Pt overlayer on Pd(111) (−1% applied strain); RPBE with the computational hydrogen electrode; oxygen reduction overvoltage 0.501 V